rhombohedral GaP (space group R-3m) was studied in PBE+D3, where its calculated direct gap Eg,dir equals 1.161 eV. In the lab, GaP (F-43m) shows a smallest direct gap of 2.74 eV (approximate).
trigonal InAl2Sb3 (space group P3m1) was studied in PBE, where its calculated direct gap Eg,dir equals 0.443 eV.